In4Ga4Se5Te3 (space group Pm), neutral Ga-on-In antisite (site 1 of 4), 32-atom cell, from the pure elements
functional: rVV10
ΔEf: -0.11 eV